* Au2 Ta1 W1 Zr4 [P4/mmm, tetragonal], m/n superlattice, m = 1, n = 1: HSE06 hybrid DFT (remark: doubtful: it includes the strain energy of another functional's geometry) heat of formation -0.21 eV/atom
* Mn1 Ni1 Zr8 [C2/m, monoclinic], m/n superlattice, m = 2, n = 2: MACE-MPA-0 (machine-learned potential) heat of formation -0.08 eV/atom